DFT results

We ran r²SCAN+rVV10 on the Ni-Pt-In compound Ni3Pt4In (Pmmm) and found that its magnetic moment is 0.44 μB/atom.
When an AuAsO3(100) slab (C2/m) (4.8 Å thick layer) is calculated with HSE06, the computed lowest direct bandgap is 2.396 eV.
When Cs4Na2Li2TeSe3 (Fmm2) is calculated with PBEsol, the ρ is 4.109 g/cc, the nearest-neighbor distance averaged over all atoms is 3.109 angstrom, the unit-cell parameter a is 9.774 angstrom, the length of lattice vector b is 9.845 angstrom, the lattice parameter c is 16.06 angstrom and the average distance from Te to its 4 nearest neighbors is 2.975 angstrom.
When a substitutional Mn impurity at the Cu site (MnCu) in Ca-Y-Cu compound Ca2YCu2 (P4/mbm) (1 out of 12) is calculated with HSE06, the energy of substitution is 0.82 eV.
When an ordered Pt3Ge1.5Si0.5(010) slab (Amm2) (3.5 Å thick layer) is calculated with r²SCAN, the computed lowest direct bandgap is 0.239 eV.
When neutral Pd on the Sn site (PdSn) (site 2 of 2) in Pd-Au-Sn compound Pd15AuSn4 (P4/mmm) (periodic cell with 40 atoms) is calculated with r²SCAN+SOC, the density of states within about 0.4 eV of the Fermi energy is 0.735 states/eV per atom.
We ran r²SCAN+SOC on a neutral Ag vacancy (next to 8 Ag, 3 Mg and 1 Y) in MgYAg6 (C2/m) (32-atom cell) and found that its density of states within about 0.4 eV of the Fermi energy is 0.387 states/eV per atom.
We ran r²SCAN on neutral C on the Al site (CAl) in Zr4AlC3 (zirconium aluminum carbide) (P6_3/mmc) (periodic cell with 48 atoms) and found that its density of states within about 0.4 eV of the Fermi energy is 0.247 states/eV per atom.
When the (001) facet of CsZnBr3 (cesium zinc bromide) (C2/m) (11.6 Å thick layer) is calculated with HSEsol, the computed band gap Eg is 5.18 eV.
We ran r²SCAN+rVV10 on neutral Fe on the Ca site (FeCa) in double perovskite Ca2FeSbO6 (40-atom supercell, referenced to the pure elements) (remark: not the ground state; doubtful: it includes the strain energy of another functional's geometry) and found that its energy of formation is 5.22 eV.
We ran MACE-MPA-0 (machine-learned potential) on the (100) facet of Sc-Au-In compound Sc2Au6In (C2/m) (8.7 Å thick layer) and found that its surface energy per unit area is 1.09 J/m².
We ran r²SCAN on a substitutional Ru impurity at the Ir site (RuIr) (4-fold site) in Mg2MnIr5B2 (magnesium manganese iridium boride) (P4/mbm) (1 out of 20) (remark: not the ground state) and found that its energy of substitution is 0.47 eV.